Sn4As3 [R-3m], neutral Sn vacancy (6-fold site), 28-atom cell, Sn-rich
functional: r2SCAN
formation energy: 0.6 eV